{"formula": "rutile TiO2", "sg": "P42/mnm", "case": "Pd on Ti's site, charge -1, spin 1/2, about D2h symmetry, nucleus: Ti with 6 O at 1.87 to 2.00 Å, 3.58 Å from the atom with the most spin, mean of 4 alike", "xc": "r2SCAN on HSE06 geometries", "remark": "hardly checked against measurements for such a metal; in a test radical the isotropic part was over 25% off the all-electron value", "⁴⁷Ti isotropic hyperfine coupling constant [MHz]": 1.07, "A_dip(⁴⁷Ti) (A∥ = A_iso + 2A_dip) [MHz]": 0.77}